1. rhombohedral Co4ZnGa3 in R-3m, rhombohedral: optB86b-vdW (remark: doubtful: it includes the strain energy of another functional's geometry) formation energy -0.27 eV/atom